When nickel phosphide (NiP4) (P21/c) is calculated with r²SCAN, the elastic constant (C11) is 201 GPa, the elastic constant (C12) is 59.7 GPa, the elastic constant (C13) is 62.0 GPa, the elastic constant (C22) is 181 GPa, the elastic constant (C23) is 66.7 GPa and the elastic constant (C33) is 151 GPa.
When AgZn3 (Pmm2) is calculated with r²SCAN, the bulk modulus is 101 GPa.
When intermetallic Y3RhGa3 (C2/m) is calculated with r²SCAN, the reflectance (450 nm) is 42 %, the reflectance (550 nm) is 48 %, the reflectance (633 nm) is 51 % and the reflectance (650 nm) is 51 %.
We ran r²SCAN on titanium chromium antimonide (Ti10CrSb5) (I422) and found that its states at Fermi level with spin-orbit coupling is 0.78 per eV per atom.
We ran r²SCAN on Ca4NiAu (C2/c) and found that its nearest neighbours (Ca–Ni) is 2.88 Å and its nearest neighbours (Ca–Au) is 3.02 Å.
We ran r²SCAN+rVV10 on SrSbAs (Cm) and found that its absorption of a small sphere in water (400 to 700 nm) is 9.6 μm²/μm³ and its absorption of a small sphere in water (700 to 1350 nm) is 3.5 μm²/μm³.
When KSmP4O12 (C2/c) is calculated with r²SCAN, the electrons per atom (filled shells, O 2p) is 5.0 and the band centre from the valence band top (filled shells, O 2p) is -2.84 eV.
We ran r²SCAN+U on francium rubidium nickel fluoride (Fr2RbNiF6) (I4/mmm) and found that its effective density of valence states at 300 K is 5.1e+20 per cm³, its distance to the next valence band of its spin is 0.78 eV and its distance to the valence top of the other spin is 0.72 eV.
We ran r²SCAN on intermetallic Sr2MgIn (Cmcm) and found that its energy of formation is -0.36 eV per atom.
When intermetallic La5RuIn (P4/mmm) is calculated with r²SCAN, the volume is 30.8 Å³ per atom.
When RbAsBr4 (Cmcm) is calculated with r²SCAN+rVV10, the electron mass (along a) is 0.054 m_e, the electron mass (along c) is 2.0 m_e and the electron mass (along b) is 18 m_e.
When rubidium cobalt oxide (Rb5Co2O4) (P-1) is calculated with HSE, the theoretical band gap is 2.64 eV.
We ran r²SCAN on intermetallic ZrRuIn5 (P4/mmm) and found that its electrons per atom (filled shells, In 5p) is 2.0 and its band centre from the Fermi level (filled shells, In 5p) is -3.66 eV.
When NaTlCd2O4 (I4/mmm) is calculated with r²SCAN, the electrons per atom (filled shells, O 2p) is 5.2 and the band centre from the valence band top (filled shells, O 2p) is -2.12 eV.
When potassium yttrium tin bromide (KYSnBr6) (P-31c) is calculated with r²SCAN+rVV10, the hole mass (in the ab plane) is 10 m_e and the hole mass (along c) is 13 m_e.
We ran r²SCAN on tantalum niobium carbide (Ta3NbC) (C2/m) and found that its states at the Fermi level is 0.59 per eV per atom.